{"compound": "β-cobalt(001) surface", "system": "20.8 Å thick", "method": "WC", "total magnetic moment per atom [μB per atom]": 1.63}
{"compound": "CoNiSi(110) surface", "space_group": "No. 216", "system": "7.6 Å thick", "method": "DFT-PBE", "total magnetic moment per atom [μB per atom]": 0.29}
{"compound": "VO2(B)", "space_group": "C2/m", "system": "(100) surface, 5.7 Å film", "method": "DFT (r2SCAN)", "total magnetic moment per atom [μB per atom]": 0.33}
{"compound": "gold", "system": "thin film exposing the (001) face, thickness ~10 Å, Fe replacing the outermost Au atoms", "method": "DFT (LDA)", "total magnetic moment per atom [μB per atom]": 1.26}
{"compound": "FeNi₄", "space_group": "No. 71", "measured": "Ni0.8Fe0.2 (alloy, Fm-3m): saturation moment per atom 1 μB", "method": "vdW-DF-cx", "total magnetic moment per atom [μB per atom]": 0.98}
{"compound": "Fe₂PtNi(110) surface", "space_group": "No. 47", "system": "6.3 Å thick", "method": "DFT-PBEsol", "total magnetic moment per atom [μB per atom]": 1.71}
{"compound": "Co₃Fe", "space_group": "No. 221", "method": "DFT-PBE", "total magnetic moment per atom [μB per atom]": 1.79}
{"compound": "CoAg₂Cu(010) surface", "space_group": "No. 12", "system": "5.4 Å thick", "method": "PW91", "total magnetic moment per atom [μB per atom]": 0.44}